Computed values

| formula | symmetry | system | measured | method | remark | result |
|---|---|---|---|---|---|---|
| AgCu | No. 123 | - | - | HISS+SOC | without LO-TO splitting | ω_max(Γ) 186 cm-1 |
| vacancy-ordered double perovskite Cs2SnBr6 | No. 225 | - | highest zone-centre phonon 222 cm⁻¹ (298 K, nu3 (t1u) mode) | DFT-PBEsol | without LO-TO splitting | ω_max(Γ) 206 cm-1 |
| Mg4ZnS3Se2 | No. 8 | - | - | DFT-r2SCAN | - | volume 23.4 Å³/atom |
| Ti2SSeTe2 | No. 6 | - | - | r2SCAN+D3(BJ) | - | lowest zone-center optical phonon frequency (negative if imaginary) 91.53 cm-1 |
| HfPd2Al | P63/mmc | - | - | PET-MAD-S 1.6 (machine-learned potential) | - | incompressibility 159 GPa |
| monoclinic HfO2 | P21/c | -2% biaxial strain in the (010) plane | - | PET-OMat-S (machine-learned potential) | - | E(ε) − E(0) 7.320 meV/atom; half-trace of the in-plane stress tensor (compression negative) -5.027 GPa |
| VTa5Pt2 | P-4m2 | - | - | DFT-PBEsol | - | incompressibility 240 GPa |
| Na2BeGeSe3S | P1 | +0.75% biaxial strain in the (001) plane | - | DFT-r2SCAN | - | volume 23.5 Å³/atom |
| In3Al2P4Sb | No. 44 | uniaxially strained by +1.6% along [100], zero transverse strain | - | DFT-PBEsol | - | E(ε) − E(0) 2.339 meV/atom; uniaxial stress (+ tensile, − compressive) 1.862 GPa |
| Ag5InGe | P4/mmm | - | - | DFT-HSE06 | doubtful: it includes the strain energy of another functional's geometry | formation enthalpy 0.06 eV/atom |
| α-Ti | P63/mmc | +1.5% shear strain between [11-20] and [1-100] | - | DFT (LDA) | - | DOS near EF (about ±0.2 eV) 1.139 states/eV per atom; avg. Fermi velocity vF 2.690 10⁵ m/s; E(ε) − E(0) 0.502 meV/atom; stress in shear 0.469 GPa |
| Sc6Sn2O | Fm-3m | - | - | HSE12 | - | DOS near EF (about ±0.2 eV) 0.866 states/eV per atom |
| AuGaSe2 | No. 122 | - | - | r2SCAN+D3(BJ) | - | volume 24.3 Å³/atom |
| ZnSnTeO6 | P312 | - | - | DFT-r2SCAN | - | lowest zone-center optical phonon frequency (negative if imaginary) 106.6 cm-1; average ε∞ 4.000; direction-averaged n(0) 2.000 |
| Rh2PtCu2Al3 | No. 35 | - | - | DFT-PBEsol | - | lowest zone-center optical phonon frequency (negative if imaginary) 66.86 cm-1; electron-phonon coupling parameter 0.386; mean free path of electrons at 300 K 7.394 nm |
| SrIrCuZn | No. 160 | - | - | r2SCAN+SOC | - | DOS near EF (about ±0.2 eV) 0.422 states/eV per atom; avg. Fermi velocity vF 4.760 10⁵ m/s |